DFT results

Ga$_{4}$Pd$_{3}$Pt (R3, #146), Co substitutional on Pd (Co$_{Pd}$), 1 in every 12 substituted | r2SCAN meta-GGA | substitution energy: 1.49 eV